Calculations on Sn3Ag3Y3SrBa2 [Imm2] (under biaxial strain of -2% in the (100) plane) with SevenNet-l3i5 (machine-learned potential) yield a strain energy of 3.462 meV/atom and an average in-plane normal stress (+ tensile, − compressive) of -1.089 GPa.
With MGGAC, we obtain for InHgTeI [P3m1] (under biaxial strain of +0.8% in the (0001) plane) a m_e* of 0.20 mₑ.
With r2SCAN, we obtain for ordered CoVSe1.5S1.5 [Pm] an average DOS within approximately ±0.2 eV of the Fermi level of 0.469 states/eV per atom.
With PBEsol+DMFT, we obtain for Ga3InTi2Dy [Fmm2] (sheared by +5.4% between the [001] and [010] axes) a maximum PM-phase persistent d-shell moment of 0.307 Bohr magnetons, a largest instantaneous d-electron local moment of 1.671 Bohr magnetons and a quasiparticle mass enhancement of 1.216.
With r2SCAN, we obtain for Y5LaSb6 [C2/m] (sheared by +3% between the [100] and [010] axes) an average nearest-neighbor distance ⟨d_NN⟩ of 3.090 Å, a minimum distance from Sb to its nearest neighbors of 3.068 Å and a longest Sb–X distance (X = first-shell neighbor) of 3.229 Å.
Calculations on MnPt4Fe5 [P4/mmm] with PBEsol+SOC yield an average DOS within approximately ±0.2 eV of the Fermi level of 0.708 states/eV per atom, a largest atomic spin magnetic moment of 3.244 Bohr magnetons and a maximum absolute m_orb over all atomic sites of 0.064 Bohr magnetons.
Calculations on Ni2PuSi2 [I4/mmm] with PBEsol yield a formation energy of -0.78 eV per atom.
With HSE06, we obtain for AlV3 [P6_3/mmc] a calculated energy gap of 0.00 eV. In experiments on AlV3 (phase not stated), the band gap is 0 eV (a metal, no gap).
Calculations on ordered Ir2Mg0.5Zn0.5Hf [I4/mmm] with PBEsol yield a formation energy of -0.74 eV per atom.
With PBEsol, we obtain for gupeiite (Fe3Si) ([111] axis strained uniaxially by -3%) an average DOS within approximately ±0.2 eV of the Fermi level of 0.956 states/eV per atom, an average Fermi velocity of 1.875 10⁵ m/s, a spin polarization ratio near the Fermi energy of 23.34 %, a largest atomic spin magnetic moment of 2.442 Bohr magnetons and a stress along the uniaxial loading direction (positive for tension) of -13.82 GPa. In the lab, unstrained Fe3Si (D0_3 (AlFe3 type), Fm-3m) shows an ordered moment of 2.2 μB (for Fe, 0 K, C site).
Calculations on VO2 [Fmm2] with LDA (remark: doubtful: the cell isn't fully relaxed) yield a net magnetization of 0.14 μB/atom.
Calculations on NiPt [R-3m] (treated as non-magnetic) with LDA yield an average DOS within approximately ±0.4 eV of the Fermi level of 1.914 states/eV per atom and an energy with respect to the ferromagnetically initialized state of 33.70 meV per Ni atom.
Calculations on Co2PtGe4 [R-3m] with r2SCAN yield a mass density of 9.616 g cm⁻³, an average nearest-neighbor distance ⟨d_NN⟩ of 2.422 Å, a length of lattice vector a of 3.740 Å, a length of lattice vector c of 25.80 Å and a mean Co-site bond distance (CN = 8) of 2.441 Å.
Calculations on Ga2AuAgSe4 [I-4] (+2.25% uniaxial deformation along [100], cell otherwise fixed) with HSE06 yield an average nearest-neighbor distance ⟨d_NN⟩ of 2.497 Å, a minimum distance from Ag to its nearest neighbors of 2.677 Å and a longest Ag–X distance (X = first-shell neighbor) of 2.677 Å.
With PBEsol, we obtain for Ni2RhW [P4/mmm] a formation energy of -0.05 eV per atom.
Calculations on TaLaBa2O6 [P2_1/c] (under biaxial strain of +1.2% in the (010) plane) with PBEsol yield a volume per atom of 16.1 Å3/atom.
With r2SCAN+SOC, we obtain for YSb2O4Cl [P4/mmm] an orientationally averaged effective hole mass (harmonic average) of 0.723 mₑ.
With PBEsol, we obtain for Ta6AlGa [P-4m2] a formation energy of -0.11 eV per atom.
With HSE06+D3, we obtain for Pt2SnO6 [C2/m] (sheared by +1.5% between the [001] and [010] axes) a calculated energy gap of 3.28 eV.
With PBEsol, we obtain for Ni2CrTaO6 [R3] a formation energy of -1.76 eV per atom.
Calculations on PbHfZn2O6 [R3] with mBJ yield a calculated minimum direct energy gap of 1.974 eV.
Calculations on In3RhIr2Zr3 [P-62m] with PBEsol yield an average DOS within approximately ±0.2 eV of the Fermi level of 0.527 states/eV per atom, an arithmetic mean of the Voigt and Reuss shear moduli of 54.17 GPa, a Hill Young's modulus E_H of 145.9 GPa, a C11 of 243.1 GPa, a C12 of 152.9 GPa and a C13 of 131.2 GPa.
Calculations on L12 Cu3Pt ([110] axis strained uniaxially by -3%) with LDA (VWN) yield an average DOS within approximately ±0.2 eV of the Fermi level of 0.463 states/eV per atom.
Calculations on hcp Ar with HSE06+D3 yield a mass density of 1.560 g cm⁻³. In experiments on Ar (solid, Fm-3m), the density is 1.65 g/cm³ (frozen solid).
With r2SCAN, we obtain for CoPt7 [Fm-3m] (-1% biaxial strain in the (001) plane) (remark: doubtful) a net magnetization of 0.54 μB/atom.
Calculations on Ir4RhHf5 [P4/mmm] with MACE-MPA-0 (machine-learned potential) yield a lowest zone-center optical phonon frequency (negative if imaginary) of 31.85 cm^-1.
With DD-PBE0, we obtain for SbO2IF8 [P21/c] (at 8 GPa) a calculated energy gap of 6.93 eV.
Calculations on PdRb2SSe [Cm] with PET-MAD-S 1.6 (machine-learned potential) yield a shear sound speed (polycrystalline) of 1.912 km/s and a θ_D from elastic constants of 209.3 K.
Calculations on cubic BaTiO3 [Pm-3m] (+1.5% shear strain between [001] and [110]) with rigid-ion Morse (force field) yield a strain energy of 1.175 meV/atom and a shear stress component of 1.958 GPa.
With HSE06, we obtain for Ta2Se3 [P2_1/m] (under biaxial strain of +1.5% in the (001) plane) a volume per atom of 20.4 Å3/atom.
Calculations on FeNb6Sb2 [P-62m] with PBEsol yield an average DOS within approximately ±0.2 eV of the Fermi level of 0.725 states/eV per atom.
With vdW-DF-cx, we obtain for C20H20F6O4PS12 [P-1] ([010] axis strained uniaxially by -1.5%) an average DOS within approximately ±0.4 eV of the Fermi level of 0.068 states/eV per atom.